DFT results

* trigonal RhNi₃Se₈ in P3̄m1, no. 164, neutral selenium-on-nickel antisite defect, 36-atom cell: SG4 average DOS within approximately ±0.4 eV of the Fermi level 0.450 states/eV per atom
* TiTa2Si2 in P4/mbm, (100) surface, 6.6 Å film: GGA-PBEsol average DOS within approximately ±0.2 eV of the Fermi level 1.087 states/eV per atom
* monoclinic LuHOSe in P2₁/m, no. 11: MACE-MPA-0+D3(BJ) (machine-learned potential) polycrystalline shear modulus in the Voigt-Reuss-Hill approximation 28.09 GPa, VRH-averaged elastic modulus E 73.69 GPa, isotropic Poisson ratio (VRH) 0.311, longitudinal acoustic velocity (polycrystalline average) 3.740 km s⁻¹, shear sound speed (polycrystalline) 1.958 km s⁻¹, Debye temperature from elastic constants 262.4 K
* Sr8Te3Se3 in C2/m: r²SCAN volume 38.1 Å^3/atom